DFT results

cubic gold sulfide (Au2S) (space group Pn-3m, #224) was studied in r2SCAN shifted to the HSE06 gap, where its photon energy at which the direct absorption coefficient reaches 10 μm⁻¹ equals 3.46 eV, its α_dir(589 nm) equals 0.00 per μm and its photovoltaic efficiency limit of a 0.5 μm film from direct optical transitions equals 5.8 %.

Rb2SrGeBr6 (space group P21/c) was studied in r2SCAN+rVV10, where its Rb 4p electron count per atom (filled states) equals 6.0, its barycentre of the filled part of the Rb 4p band referenced to the valence band edge Ev equals -9.63 eV, its Ge 4s electron count per atom (filled states) equals 2.0, its barycentre of the filled part of the Ge 4s band referenced to the valence band edge Ev equals -5.80 eV, its Ge 4p electron count per atom (filled states) equals 1.6 and its Br 4p electron count per atom (filled states) equals 5.6.

orthorhombic calcium niobium nitride (CaNb2N4) (space group Cmcm, #63) was studied in DFT-r2SCAN, where its Bader volume averaged over Ca sites equals 11.1 Å3, its Bader volume averaged over Nb sites equals 9.9 Å3 and its Bader volume averaged over N sites equals 13.2 Å3.

tetragonal holmium indium germanide (Ho2InGe2) (space group P4/mbm, #127) was studied in DFT-r2SCAN, where its ΔEf equals -0.80 eV per atom.